DFT results

Calculations on Na2TiTeO6 (No. 146) with r²SCAN yield a bulk elastic modulus of 88 GPa. With r2SCAN+U, we obtain for CaMnCrO4 (Pc) a bulk elastic modulus of 176 GPa. With r²SCAN, we obtain for Ca3SiO (No. 221) a bulk elastic modulus of 66 GPa. With r2SCAN+rVV10, we obtain for Cs7AsTe2 (No. 11) a bulk elastic modulus of 12 GPa.